Computed values

| crystal | symmetry | case | method | remark | E_vac − E_CBM [eV] | measured |
|---|---|---|---|---|---|---|
| sodium copper zirconium telluride NaCuZrTe3 | #62 | (100) facet, 14.7 Å film | HISS | - | 3.4 | - |
| α-YSF(100) surface | - | 9.3 Å film | SG4 | - | 3.4 | - |
| RbMoPO5Cl(100) surface | #129 | 9.7 Å film | r²SCAN | - | 4.3 | - |
| magnesium cadmium zinc selenide MgCdZn2Se4 | #8 | (010) facet, 10.3 Å film | HISS | - | 3.6 | - |
| Bi2Sb2S3Se3 | - | Sn_{Sb} (6-fold site) in a sheet, 1 in 12 | r²SCAN | doubtful | 4.7 | - |
| Cd6S2Se3Te(10-10) surface | #157 | 12.9 Å film | TM | - | 4.2 | - |
| ScInS3 | - | neutral S vacancy (next to 1 In and 2 Sc) in a sheet, 20-atom cell | PBEsol | doubtful | 4.7 | - |
| tin zirconium bromide SnZrBr6 | #148 | (11-20) facet, 6.8 Å film | PBEsol | - | 4.2 | - |
| GaAlBi2 | R3m | (11-20) surface, 11.2 Å film | r²SCAN | - | 4.0 | - |
| strontium platinum oxide SrPtO3 | #148 | (11-20) facet, 5.5 Å film | HSE06 | - | 4.4 | - |
| francium lutetium selenide FrLuSe2 | #166 | (11-20) facet, 10.3 Å film | optB86b-vdW | - | 2.4 | - |
| HfSeHBr | #160 | freestanding sheet, 2 layers | HSE06+D3(BJ) | doubtful | 4.9 | - |
| rutile SnO2 | P42/mnm | (101) surface, 5.3 Å film | PBEsol | - | 6.4 | SnO2 (P42/mnm): electron affinity 4.8 eV |
| In2Al2PSb3 | Cm | (010) surface, 4.4 Å film | HSEsol | - | 3.5 | - |
| NaCoNi2O6 | C2/m | (100) surface, 9.3 Å film | r2SCAN+rVV10 | - | 6.4 | - |
| NaHF2(001) surface | #58 | 8.6 Å film | BLYP | - | 1.4 | - |
| BeGeAs2 | I-42d | (110) surface, 3.8 Å film | TASK | - | 4.1 | - |
| potassium strontium bromide KSrBr3 | #63 | (100) facet, 8.8 Å film | HISS+SOC | - | 2.3 | - |
| Cs2Ge3Te5 | C2/m | (010) surface, 8.7 Å film | r2SCAN+rVV10 | - | 4.2 | - |
| lead zinc telluride PbZnTe2 | #156 | freestanding sheet, 2 layers | LDA | doubtful | 4.5 | - |
| Mg2Al2S3Te2 | P-3m1 | sheet, 2 layers | SCAN+rVV10 | - | 2.9 | - |
| bismuth tantalum oxide BiTaO4 | #8 | (010) facet, 7.9 Å film | LDA | - | 3.7 | - |
| hafnium tungsten oxide HfWO4 | #109 | (110) facet, 7.2 Å film | HSE06 | - | 3.9 | - |
| Ba2HgO2Br2 | C2/m | (010) surface, 10.6 Å film | HISS+SOC | - | 1.5 | - |